DFT results

Q: What does DFT-PBEsol give for cubic Au2CaSr (space group Fm-3m, No. 225)?
A: The net spin moment is 0.00 Bohr magnetons per atom.

Task: estimate the r2SCAN+rVV10 result for Sc2Pt2Sn (space group P4/mbm).
Answer: net spin moment 0.00 Bohr magnetons per atom

Q: What does r2SCAN+D4 give for orthorhombic antimony(III) oxyfluoride (SbOF) (space group Ama2, No. 40)?
A: The net spin moment is 0.00 Bohr magnetons per atom.

Q: What does DFT (r2SCAN) give for ZrNiP8 (space group P-31c)?
A: The net spin moment is 0.00 Bohr magnetons per atom.

Task: estimate the DFT (r2SCAN) result for trigonal Hf2O (space group P-3m1, No. 164).
Answer: net spin moment 0.00 Bohr magnetons per atom

Task: estimate the DFT (r2SCAN) result for orthorhombic hafnium titanate (HfTiO4) (space group Cmm2, No. 35).
Answer: net spin moment 0.00 Bohr magnetons per atom

Q: What does r2SCAN+rVV10 give for orthorhombic RbCl3 (space group Pnnm, No. 58)?
A: The net spin moment is 0.00 Bohr magnetons per atom.

Task: estimate the DFT (r2SCAN) result for rhombohedral RuCa3LiO6 (space group R-3c, No. 167).
Answer: net spin moment 0.00 Bohr magnetons per atom

Q: What does DFT (r2SCAN) give for La3AcO4F4 (space group R3m)?
A: The net spin moment is 0.00 Bohr magnetons per atom.

Task: estimate the vdW-DF3-opt2 result for tetragonal RhRbP (space group P4/nmm, No. 129).
Answer: net spin moment 0.00 Bohr magnetons per atom

Q: What does DFT (r2SCAN) give for tetragonal GaPd4NiAs (space group P4/mmm, No. 123)?
A: The net spin moment is 0.00 Bohr magnetons per atom.

Q: What does DFT (r2SCAN) give for layered lithium cobalt oxide?
A: The net spin moment is 0.00 Bohr magnetons per atom.